r²SCAN gives FeHfSi [Pnma, no. 62] a volume of 14.9 Å³ per atom.

r²SCAN predicts that Cd<sub>2</sub>BiSbO<sub>6</sub> [R3, no. 146] has a volume of 13.8 Å³ per atom.